Simulation summary

one-shot HSE06 on r²SCAN+rVV10 orbitals and geometries predicts that a free-standing (-111) film of 6 cation layers cut from monoclinic (P21/c) HfO2 (bare, doped with 1 Ce for Hf per 44 Å² cell, dopants in the second cation layer) (remark: the same calculation in r2SCAN+rVV10 missed its lab check) has a segregation energy from the film's middle (negative if favorable) of -0.043 eV per Ce.